{"formula": "Ga3AsN2", "sg": "Cmc21", "case": "F(i)^{0}, supercell size: 36 atoms, reference: pure elements", "xc": "vdW-DF-cx", "remark": "doubtful: it includes the strain energy of another functional's geometry", "E_f [eV]": -1.00}
{"formula": "ordered In0.2Al0.8Sb", "sg": "Cm", "case": "Va(Al)^{0} (site 2 of 4), supercell size: 30 atoms, reference: pure elements", "xc": "PBE+D3(BJ)", "remark": "doubtful: it includes the strain energy of another functional's geometry", "E_f [eV]": 2.51}
{"formula": "monoclinic HfO2", "sg": "P21/c", "case": "neutral O vacancy (3-fold site), 24-atom cell, Hf-rich", "xc": "AM05", "remark": "doubtful: it includes the strain energy of another functional's geometry", "E_f [eV]": 1.30}
{"formula": "ordered Si0.5Ge2.5N4", "sg": "R-3m", "case": "Va(N)^{0} (next to 3 Ge and 1 Si), supercell size: 28 atoms, reference: pure elements", "xc": "vdW-DF-cx", "remark": "doubtful: it includes the strain energy of another functional's geometry", "E_f [eV]": 2.77}